Compound & Space group & Case & Functional & Calculated E$_g$ [eV] \\
\hline
Mn2InAl & P4/mmm & - & HSE03 & 0.0 \\
NaLi2Rh3Te6 & R-3 & - & HSE06 & 0.5 \\
tetragonal LiZn$_2$GaS$_4$ & I$\bar{4}$2m, No. 121 & ε$_{biax}$ = -2.4% in the (100) plane, all other strains zero & SCAN+rVV10 & 3.2 \\
tetragonal BaCa$_2$GaO$_4$F & I4/mcm, No. 140 & - & GLLB-SC & 7.3 \\
tetragonal Rb$_2$I$_3$BrF$_2$ & I4mm, No. 107 & constrained to the Cs$_2$I$_3$BrF$_2$ lattice & HSE06 & 2.2 \\
tetragonal Ba$_2$ZnF$_6$ & I4/mmm, No. 139 & biaxial ε$_∥$ = -3%, (110) plane & HSE06 & 7.2 \\
tetragonal In$_5$AsSb$_4$ & I$\bar{4}$, No. 82 & - & HSE06 & 0.3 \\
MgLuPd4In2 & R-3m & +0.75% uniaxial strain along [0001] & r2SCAN & 0.0 \\
La4Ni3PdO10 & P-1 & - & HSE06 & 2.9 \\
trigonal Bi$_5$SbS$_4$Te$_5$ & P3m1, No. 156 & biaxial ε$_∥$ = +2%, (0001) plane & r2SCAN0 & 1.3 \\
double perovskite Ca$_2$LaNbO$_6$ & - & uniaxially strained by -0.5% along [001] & HSE06 & 4.8 \\
orthorhombic HfZrO$_2$Se$_2$ & Pmm2, No. 25 & under an applied pressure of 8 GPa & HSE06@PBE & 1.8 \\
Fr2NiH4 & I4/mmm & - & M06-SX & 2.8 \\
BaZnPb2 & I4/mmm & +1.5% uniaxial strain along [110] & r2SCAN & 0.0 \\
orthorhombic N$_2$O & Pnma, No. 62 & under an applied pressure of 2 GPa & HSE06+D3 & 7.5 \\
tetragonal CuCdGe$_2$As$_4$ & I$\bar{4}$, No. 82 & - & HSE06 & 0.0 \\